First-principles data

Calculations on Ni7O8 (Fm-3m, cubic) with r2SCAN meta-GGA yield a K0 of 194 GPa.
With r2SCAN meta-GGA, we obtain for Ba2MgTe3 (Pnma) a K0 of 31 GPa.
Calculations on MnCoAl5 (Cmcm) with GGA-PBEsol yield a K0 of 128 GPa.
Calculations on Be2Si2As3P (C2, monoclinic) with r2SCAN meta-GGA yield a K0 of 88 GPa.
Calculations on Ni7Pd3 (C2/m, monoclinic) with r2SCAN meta-GGA yield a K0 of 198 GPa.
With r2SCAN meta-GGA, we obtain for Sr3Ni3Ga4 (R3m, rhombohedral) a K0 of 65 GPa.
With r2SCAN meta-GGA, we obtain for Ti3IrO (Cmcm) a K0 of 207 GPa.
Calculations on AgMg2GaTe4 (I-42m, tetragonal) with r2SCAN+rVV10 yield a K0 of 43 GPa.
Calculations on Zn2SiTe4 (I-42m, tetragonal) with r2SCAN+rVV10 yield a K0 of 36 GPa.
With r2SCAN meta-GGA, we obtain for Mn4Al11 (P-1) a K0 of 92 GPa.
Calculations on Rb4U3O8(AsO4)2 (P21/m) with r2SCAN+rVV10 yield a K0 of 44 GPa.
With r2SCAN meta-GGA, we obtain for Li2MgZnN2 (R3m, rhombohedral) a K0 of 116 GPa.
With r2SCAN meta-GGA, we obtain for Mn2Rh (I4/mmm, tetragonal) a K0 of 133 GPa.
With r2SCAN meta-GGA, we obtain for MgZrO3 (R3c, rhombohedral) a K0 of 161 GPa.
With r2SCAN+rVV10, we obtain for LiCd2InTe4 (I-42m, tetragonal) a K0 of 34 GPa.
With r2SCAN+rVV10, we obtain for Bi2MgTiO6 (R3, rhombohedral) a K0 of 109 GPa.